Q: What does r2SCAN+rVV10 give for Bi8Te3 (bismuth telluride) (R-3m)?
A: The occupation n_5p per Te atom is 4.3 and the centre of gravity of the occupied Te 5p states with respect to the Fermi energy is -3.19 eV.